DFT results

When SrSc<sub>2</sub>O<sub>4</sub> (space group Ama2, No. 40) is calculated with DFT-PBEsol (remark: without LO-TO splitting), the highest optical phonon frequency at Γ is 728 cm-1.
We ran PET-OMAD-S (machine-learned potential) on ordered SnS<sub>0.75</sub>Te<sub>0.25</sub> (space group C2/m, No. 12) (remark: without LO-TO splitting) and found that its highest optical phonon frequency at Γ is 194 cm-1.
We ran DFT-PBEsol on In<sub>2</sub>AlP<sub>3</sub> (space group P6<sub>3</sub>mc, No. 186) (remark: without LO-TO splitting) and found that its highest optical phonon frequency at Γ is 442 cm-1.
We ran HISS on Pd2Au2Zn (space group I4/mmm) (remark: without LO-TO splitting) and found that its highest optical phonon frequency at Γ is 214 cm-1.
When ilmenite-type ZnSnO<sub>3</sub> (space group R-3, No. 148) (+2.4% uniaxial deformation along [0001]) is calculated with DFT (r2SCAN) (remark: without LO-TO splitting), the highest optical phonon frequency at Γ is 625 cm-1.
We ran PET-OMat-S+D3(BJ) (machine-learned potential) on Bi<sub>2</sub>OS<sub>2</sub> (space group P4/nmm, No. 129) (shear strain of +4.5% between the [001] and [100] directions) (remark: without LO-TO splitting) and found that its highest optical phonon frequency at Γ is 471 cm-1.
We ran PET-MAD-S 1.6 (machine-learned potential) on PbZn<sub>4</sub>SeTe<sub>4</sub> (space group I4/mmm, No. 139) (remark: without LO-TO splitting) and found that its highest optical phonon frequency at Γ is 149 cm-1.
When CdSiF6 (space group R-3) (-2% biaxial strain in the (10-10) plane) is calculated with SevenNet-0 (machine-learned potential) (remark: without LO-TO splitting), the highest optical phonon frequency at Γ is 683 cm-1.
When HfSSe (space group P3m1, No. 156) (biaxially strained by -2.4% in the (0001) plane) is calculated with rVV10 (remark: without LO-TO splitting), the highest optical phonon frequency at Γ is 322 cm-1.
We ran SevenNet-l3i5+D3(BJ) (machine-learned potential) on Zn<sub>2</sub>HfSiO<sub>6</sub> (space group R3, No. 146) (remark: without LO-TO splitting) and found that its highest optical phonon frequency at Γ is 772 cm-1.
When In<sub>4</sub>AlAs<sub>2</sub>Sb<sub>3</sub> (space group Imm2, No. 44) is calculated with DFT-PBEsol (remark: without LO-TO splitting), the highest optical phonon frequency at Γ is 312 cm-1.
When Ti<sub>3</sub>TaIn<sub>2</sub>C<sub>2</sub> (space group P3m1, No. 156) is calculated with DFT-PBEsol (remark: without LO-TO splitting), the highest optical phonon frequency at Γ is 667 cm-1.